Simulation summary

Formula; System; Functional; Remark; Result
nitrogen incorporated in place of oxygen in an amorphous oxide of In, Ga and Zn in the atomic ratio 10:1:1; at an O site originally bonded to In at 2.01 Å, In at 2.12 Å, In at 2.14 Å, Fermi level at the conduction band minimum, against ½N2 and ½O2; HSE06; "a learned potential made the glass; not checked against measurements, and a related check on crystals missed; one site in one model"; "formation energy (charge +1) 5.23 eV; formation energy (charge -1) 4.41 eV"
atomic Si adsorbed on Co/Si-terminated CoSi(100) precovered with 16.2 Si per nm²; 1.17 nm² cell; RPBE//rev-vdW-DF2; "the same calculation in rev-vdW-DF2 missed its lab check on clean surfaces; the surface itself rearranges; the layer rearranges into a lower form than its reference; the layer is metastable"; "formation energy (against SiH4(g) and H2(g)) -0.37 eV; change in adsorption energy from the clean surface (positive if weaker) -0.32 eV"
CH2COH adsorbed on Ir(111); -; optB88-vdW//rev-vdW-DF2; the same calculation in rev-vdW-DF2 missed its lab check; formation energy (against CH4(g), H2O(g) and H2(g)) 1.60 eV
O2 molecule at an interstitial site in amorphous InGaZnO with an In:Ga:Zn ratio of 3:1:2; at a site beside a void where it rests at charge 0 as a triplet O2 molecule, with O bonded to no metal, and O bonded to no metal, Fermi level at the conduction band minimum, against O2 gas; HISS; "a learned potential made the glass; not checked against measurements, and a related check on crystals missed; without dispersion; one site in one model"; "formation energy (charge 0) 0.12 eV; formation energy (charge -1) -0.20 eV"
interstitial H near the interface of h-BN on monolayer MoS2; 3.6 Å into the h-BN from interface 2, bonded to 1 N at charge +1, bonded to 2 B at charge -1, Fermi level at the VBM of monolayer MoS2, against H2 molecules; HISS; "one site in one model; not converged with the cell's size; not checked against measurements"; "formation energy (charge 0) 2.87 eV; formation energy (charge -1) 4.99 eV"
CHC_ad on the mixed Ni–Si termination of NiSi(111) already covered by Si adatoms at an areal density of 13.0 nm⁻²; 1.16 nm² cell; RPBE//rev-vdW-DF2; the same calculation in rev-vdW-DF2 missed its lab check on clean surfaces; "formation energy (against CH4(g) and H2(g)) 3.68 eV; change in adsorption energy from the clean surface (positive if weaker) 0.04 eV"
CH3CH2CH on δ-Ni2Si(100), Ni-terminated, in the b < a < c axis setting; -; RPBE//rev-vdW-DF2; the same calculation in rev-vdW-DF2 missed its lab check; formation energy (against CH4(g) and H2(g)) 3.01 eV
molecule of O2 occupying an interstice in an amorphous oxide of In and Zn in the atomic ratio 1:2; mean over sites beside voids, Fermi level at the conduction band minimum, against O2 gas; HISS; "a learned potential made the glass; not checked against measurements, and a related check on crystals missed; without dispersion"; "formation energy (charge 0) 1.26 eV; formation energy (charge -1) 0.02 eV; formation energy (charge -2) -0.79 eV"
fluorine incorporated in place of oxygen in the amorphous InGaZnO4 network; at an O site originally bonded to In at 2.06 Å, Zn at 2.16 Å, In at 2.21 Å, In at 2.24 Å, Fermi level at the conduction band minimum, against ½F2 and ½O2; HSE06; "a learned potential made the glass; not checked against measurements; one site in one model"; formation energy (charge +1) -0.92 eV
fluorine incorporated in place of oxygen in an amorphous In-Ga-O network (In-to-Ga ratio of 1 to 5); at an O site originally bonded to Ga at 1.84 Å, Ga at 1.90 Å, Ga at 1.98 Å, Fermi level at the conduction band minimum, against ½F2 and ½O2; HSE06; "a learned potential made the glass; not checked against measurements; one site in one model; in a larger cell the conduction band may take its electrons"; formation energy (charge -1) 1.24 eV
adsorbed Ni(CO) on Ni(111); -; r2SCAN+rVV10//rev-vdW-DF2; the same calculation in rev-vdW-DF2 missed its lab check; formation energy (against Ni(s), CH4(g), H2O(g) and H2(g)) 2.19 eV
adsorbed CCHCHC on Rh(211); -; r2SCAN+rVV10//rev-vdW-DF2; "the same calculation in rev-vdW-DF2 missed its lab check; the slab's lower magnetic state isn't used"; formation energy (against CH4(g) and H2(g)) 4.01 eV
MoNI3 adsorbed on Mo/N-terminated β-Mo2N(001); -; rev-vdW-DF2; "this method missed its lab check; the program warned about an electronic state; some starts fell apart, so it may be short-lived"; formation energy (against Mo(s), HI(g), NH3(g) and H2(g)) -5.85 eV
cyclic C(CH2CH3)CH2CH2CH2CHCH adsorbed on the Mo(110) surface; -; r2SCAN+rVV10//rev-vdW-DF2; the same calculation in rev-vdW-DF2 missed its lab check; formation energy (against CH4(g) and H2(g)) 5.49 eV
O at an interstitial site in amorphous In-Zn oxide (In:Zn = 1:3 at. ratio); at a site where it rests at charge 0 as a peroxide ion, with O bonded to Zn at 1.98 Å, In at 2.18 Å, and O bonded to Zn at 1.94 Å, Zn at 2.08 Å, In at 2.27 Å, Fermi level at the conduction band minimum, against ½O2; HSE06; "a learned potential made the glass; not checked against measurements, and a related check on crystals missed; one site in one model; includes a lasting rearrangement of the glass"; formation energy (charge 0) 0.89 eV
SiCH3/CoSi2(111) (Si-terminated); -; RPBE//rev-vdW-DF2; the same calculation in rev-vdW-DF2 missed its lab check; formation energy (against CH4(g), SiH4(g) and H2(g)) -0.23 eV
CN adsorbed on Si-terminated NbSi2(10-12); -; rev-vdW-DF2; this method missed its lab check; formation energy (against CH4(g), NH3(g) and H2(g)) 1.82 eV
atomic Sc adsorbed on Sc/Si-terminated ScSi(010) (axes c < a < b); -; RPBE//rev-vdW-DF2; "the same calculation in rev-vdW-DF2 missed its lab check; the program warned about an electronic state"; formation energy (against Sc(s)) 1.39 eV
O at an interstitial site in amorphous In-Ga oxide (In:Ga = 2:1 at. ratio); at a site where it rests at charge 0 as a peroxide ion, with O bonded to Ga at 1.86 Å, In at 2.17 Å, and O bonded to In at 2.22 Å, In at 2.52 Å, Fermi level at the conduction band minimum, against ½O2; HISS; "a learned potential made the glass; not checked against measurements, and a related check on crystals missed; a single hole may be bound too weakly; one site in one model; includes a lasting rearrangement of the glass; a lower form of another sort isn't counted"; formation energy (charge -1) -0.08 eV
interstitial F in amorphous In-Ga-Zn oxide (In:Ga:Zn = 2:1:3); at a site where it rests at charge -1 as a fluoride ion, with F bonded to Zn at 1.97 Å, Zn at 2.05 Å, Zn at 2.45 Å, Fermi level at the conduction band minimum, against ½F2; HSE06 (relaxed in HSE06); "a learned potential made the glass; not checked against measurements; one site in one model"; formation energy (charge -1) -2.97 eV
CH3CHC adsorbed on Si-terminated HfSi(210) (axes b < c < a); -; rev-vdW-DF2; this method missed its lab check; formation energy (against CH4(g) and H2(g)) 2.51 eV
vacant O site near the boundary between non-crystalline HfO2 and non-crystalline SiO2; 2.7 Å into the amorphous HfO2 from interface 1, at a site bonded to 3 Hf, Fermi level at the VBM of amorphous HfO2, against O2 molecules; r2SCAN; "one site in one model; includes a wider rearrangement of the stack; not converged with the cell's size; a lower structure may be missing; not checked against measurements"; formation energy (charge +2) -0.11 eV
O at an interstitial site in amorphous Ga-Zn oxide (Ga:Zn = 5:1 at. ratio); at a site where it rests at charge 0 as a peroxide ion, with O bonded to Ga at 1.90 Å, Ga at 2.23 Å, Zn at 2.36 Å, and O bonded to Ga at 1.96 Å, Ga at 2.08 Å, Fermi level at the conduction band minimum, against ½O2; DD-PBE0; "a learned potential made the glass; not checked against measurements, and a related check on crystals missed; a single hole may be bound too weakly; one site in one model"; formation energy (charge -1) -0.78 eV
Si(CH3)(N(C(CH3)(NCH3))(CH3)) adsorbed on Co(0001); -; r2SCAN+rVV10//rev-vdW-DF2; the same calculation in rev-vdW-DF2 missed its lab check; formation energy (against CH4(g), NH3(g), SiH4(g) and H2(g)) 2.94 eV